{"formula": "RbKHgSb", "sg": "F-43m, no. 216", "xc": "PET-OMAD-S (machine-learned potential)", "min. optical phonon freq. at Γ (imag. as negative) [1/cm]": 44.88}